DFT results

Within r2SCAN meta-GGA, a substitutional silicon impurity at the oxygen site in 2H-CuO2Sc [No. 194] (6.25% Si-doped) is found to have a mean separation between the doped site and its nearest neighbour (NN) of 2.247 Å and a change in average atomic volume of 0.637 %.

Within r2SCAN meta-GGA, a substitutional chlorine impurity at the fluorine site (site 3 of 3) in F5GaSr [No. 15] (1 out of 20) is found to have a mean separation between the doped site and its nearest neighbour (NN) of 2.277 Å and a change in average atomic volume of -4.183 %.

Within DFT (PBEsol), a substitutional sulfur impurity at the chlorine site (site 2 of 2) in Cl6In2RbY [No. 146] (1 out of 24) (remark: doubtful: a label or description may not fit the structure that was computed) is found to have a mean separation between the doped site and its nearest neighbour (NN) of 2.512 Å.

Within r2SCAN meta-GGA, a substitutional silicon impurity at the bismuth site in a sheet of BiFSe2Sr (1 out of 4) is found to have a mean separation between the doped site and its nearest neighbour (NN) of 2.260 Å.

P substituting for O (3-fold site) in Mg2BiAsO6 [Cmcm] (4.17% P) was studied in r2SCAN meta-GGA, where its mean separation between the doped site and its nearest neighbour (NN) equals 2.189 Å and its change in average atomic volume equals 3.157 %.

Within HSE06 hybrid DFT, a substitutional hydrogen impurity at the oxygen site (site 7 of 7) in Mo2O9Zn3 [No. 11] (1 out of 18) is found to have a mean separation between the doped site and its nearest neighbour (NN) of 1.728 Å and a change in average atomic volume of -0.178 %.

Within r2SCAN meta-GGA, a substitutional magnesium impurity at the strontium site in BaO6Sc2Sr2 [No. 139] (1 out of 6) (remark: doubtful: the cell's symmetry or starting geometry may have kept it from a lower structure) is found to have a mean separation between the doped site and its nearest neighbour (NN) of 1.922 Å.

Within r2SCAN meta-GGA, a substitutional arsenic impurity at the oxygen site (site 2 of 3) in Ruddlesden–Popper O7Sr3V2 (1 out of 28) is found to have a mean separation between the doped site and its nearest neighbour (NN) of 2.295 Å.